First-principles data

## BiAsTeS₂ (#14)
r²SCAN results
D_calc: 5.52 g/cc
energy relative to the most stable decomposition products: 50 meV atom⁻¹
cohesion energy: 2.87 eV per atom

## SmZn₂Al₂ (#139)
GGA-PBE results
shear modulus of elasticity: 51 GPa
modulus of elasticity: 126 GPa